Computed values

| Crystal | Space group | Case | Functional | Remark | Result |
|---|---|---|---|---|---|
| Li-Mg-Tl compound Li2MgTl | #225 | Zn replacing Tl, 25% Zn substitution | DFT (PBEsol) | doubtful | density of states N(E) averaged over approximately EF ± 0.4 eV 0.348 states/eV per atom |
| cobalt hafnium silicide Co2HfSi2 | #139 | neutral H interstitial, supercell size: 25 atoms | DFT (PBEsol) | - | density of states N(E) averaged over approximately EF ± 0.4 eV 0.532 states/eV per atom |
| titanium niobium tantalum silicide TiNb2TaSi4 | #25 | neutral Si-on-Ti antisite, supercell size: 32 atoms | DFT (PBEsol) | - | density of states N(E) averaged over approximately EF ± 0.4 eV 0.486 states/eV per atom |
| NbWS2Se2 | - | As substituting for Se (next to 2 Nb and 1 W) in a sheet, under +1.6% of biaxial strain in its plane, 25% As | DFT (PBE) | - | density of states N(E) averaged over approximately EF ± 0.4 eV 0.535 states/eV per atom |
| Ge2SiC | P3m1 | Sb substituting for Ge (3-fold site), 1 in 18 | DFT (PBEsol) | - | density of states N(E) averaged over approximately EF ± 0.4 eV 0.186 states/eV per atom |
| GaInPSb | #160 | - | PBEsol+D3(BJ) | - | density of states N(E) averaged over approximately EF ± 0.4 eV 0.155 states/eV per atom |
| yttrium monobromide (YBr) | #164 | La replacing Y, 5.56% La substitution | DFT (r2SCAN) | doubtful: the cells may differ in a second way, such as a distortion that only some of them made, so their differences needn't come from the stated change | density of states N(E) averaged over approximately EF ± 0.4 eV 0.876 states/eV per atom |
| indium gallium selenide InGaSe3 | #161 | Ge replacing Ga, 25% Ge substitution | DFT (PBE) | - | density of states N(E) averaged over approximately EF ± 0.4 eV 0.156 states/eV per atom |
| Zr3Hf3CN5 | #8 | - | DFT (LDA) | - | density of states N(E) averaged over approximately EF ± 0.4 eV 0.261 states/eV per atom |
| HfNb3Al2C2 | P3m1 | - | DFT (PBE) | - | density of states N(E) averaged over approximately EF ± 0.4 eV 0.360 states/eV per atom |
| niobium molybdenum telluride NbMoTe4 | #187 | neutral vacancy on the Nb sublattice, supercell size: 24 atoms | rVV10 | - | density of states N(E) averaged over approximately EF ± 0.4 eV 0.411 states/eV per atom |
| tantalum tungsten silicide TaWSi4 | #2 | - | DFT (r2SCAN) | - | density of states N(E) averaged over approximately EF ± 0.4 eV 0.226 states/eV per atom; G_Hill 179.8 GPa; aggregate Young's modulus Y (VRH) 420.1 GPa; Poisson's ratio (Voigt–Reuss–Hill average) 0.169; vL (polycrystal) 6.899 km/s; polycrystalline transverse sound velocity 4.356 km/s |
| cobalt tungsten phosphide CoWP | #62 | - | DFT (PBEsol) | - | density of states N(E) averaged over approximately EF ± 0.4 eV 0.636 states/eV per atom |
| B5N3As2 | R3m | neutral B-on-As antisite (site 2 of 2), 40-atom cell | GFN1-xTB (tight binding) | - | density of states N(E) averaged over approximately EF ± 0.4 eV 0.059 states/eV per atom |
| titanium molybdenum sulfide TiMo3S8 | #187 | neutral vacancy on the Mo sublattice (site 1 of 2), supercell size: 36 atoms | DFT (LDA) | - | density of states N(E) averaged over approximately EF ± 0.4 eV 0.368 states/eV per atom |
| Pd4S | P-421c | Se substituting for S, 1 in 8 | DFT (PBE) | - | density of states N(E) averaged over approximately EF ± 0.4 eV 0.618 states/eV per atom |